Calculated properties

| Crystal | Symmetry | Functional | E_form [eV per atom] |
|---|---|---|---|
| BaAg2Ge2 | I4/mmm | GGA-PBEsol | -0.38 |